DFT results

C vacancy with added 3 H near the interface of nitrided SiO2 on the polar faces of 4H-SiC, d = 3.8 Å into 4H-SiC, interface 1, 4H-SiC (0001) (Si face)/nitrided SiO$_2$ / HISS (remark: one site in one model; one charge is only metastable; the same calculation in HSE06 missed its lab check) / (+2/+1) charge transition level above the VBM of 4H-SiC: -0.78 eV